wurtzite GaN (P63mc), Fe on Ga's site next to interstitial Be, charge +1, Cs symmetry; PBEsol at r2SCAN's lattice; mean distance from Be to 2 N neighbours (for the defect's Be): 1.650 Å